Calculated properties

interstitial chlorine near the interface between amorphous Al2O3 and the underlying amorphous InGaZnO4, at a depth of 0.9 Å in amorphous InGaZnO4 from interface 1, first shell of 1 Ga + 1 Zn for defect charge +1 and 1 Ga + 1 Zn for -1
functional: DFT-HSE06
remark: one site in one model; includes a wider rearrangement of the stack; involves a charge at which the stack's own anions bond to each other; the defect moves or rebonds away from this site; not converged with the cell's size; this method missed its lab check
+1/-1 CTL referenced to the VBM of amorphous InGaZnO4: 1.13 eV
E_c − E(+1/-1), amorphous InGaZnO4: 1.50 eV
+1/-1 CTL referenced to the VBM of amorphous Al2O3: 0.73 eV
E_c − E(+1/-1), amorphous Al2O3: 4.71 eV

C on O's site near the interface of amorphous SiO2 on amorphous InGaZnO4, 1.7 Å into the amorphous InGaZnO4 from interface 1
functional: DFT-HSE06
remark: one site in one model; a metastable level; the glass itself may hold the carrier; includes a wider rearrangement of the stack; this method missed its lab check
+3/+2 CTL referenced to the VBM of amorphous InGaZnO4: 1.72 eV